δ-AuSn, +2% biaxial strain in the (0001) plane / HSEsol / theoretical E<sub>gap</sub> 0.0 eV; vs observed: unstrained AuSn (B8_1, P63/mmc): band gap 0 eV (a metal, no gap)
TiCo<sub>2</sub>As<sub>2</sub> (P-3m1, No. 164), +1.5% uniaxial strain along [1-100] / DFT-HSE06 / theoretical E<sub>gap</sub> 0.0 eV
Cs<sub>3</sub>K<sub>2</sub>AuBi<sub>2</sub> (R-3m, No. 166) / DD-PBE0 / theoretical E<sub>gap</sub> 0.9 eV
epsilon-Bi2O3 (Pccn), -1% uniaxial strain along [100] / optB88-vdW / theoretical E<sub>gap</sub> 2.3 eV; vs observed: unstrained Bi2O3 (tetragonal): band gap 2.78 eV
Cu<sub>2</sub>InBSe<sub>4</sub> (Ama2, No. 40) / TASK / theoretical E<sub>gap</sub> 0.0 eV
Ti8Si2C3N (Cm), +4.5% shear strain between [001] and [010] / DFT-r2SCAN / theoretical E<sub>gap</sub> 0.0 eV
AlRhH<sub>6</sub> (R-3m, No. 166) / DFT-r2SCAN / theoretical E<sub>gap</sub> 0.0 eV
W<sub>2</sub>Pt<sub>4</sub>Ni<sub>3</sub> (C2/m, No. 12), -2.4% uniaxial strain along [100] / HISS / theoretical E<sub>gap</sub> 0.0 eV